{"compound": "orthorhombic Ag3LiO2", "space_group": "No. 72", "method": "r2SCAN meta-GGA", "magnetization M [Bohr magnetons per atom]": 0.00}
{"compound": "ilmenite-type PbCaO3", "method": "GGA-PBE", "mean atomic volume [Å³/atom]": 15.0}
{"compound": "tetragonal Al3Os2", "space_group": "No. 139", "method": "r2SCAN meta-GGA", "mean atomic volume [Å³/atom]": 13.7}
{"compound": "triclinic SiC2F5", "space_group": "No. 1", "method": "r2SCAN+rVV10", "formation energy [eV atom⁻¹]": -2.39}